Computed values

When pseudomorphic Ag on bare cubic TaN(100) (2 monolayers) is calculated with r2SCAN+rVV10 (remark: includes a change of the substrate itself; a soft, vacancy-free slab, unlike the real crystal), the q$_{Bader}$ per atom (first layer) is -0.16 e.